formula  theory  remark  Em(V_Cu) along [-111] [eV]  Em(V_Cu) along [1-45] [eV]  Cu self-interstitial migration energy along [-111] [eV]  Cu self-interstitial migration energy along [1-45] [eV]
Cu self-diffusion along the Σ7 (321)[-111] symmetric tilt grain boundary in fcc Cu  RPBE  the same calculation in r2SCAN missed its lab check  0.48  0.48  0.66  0.74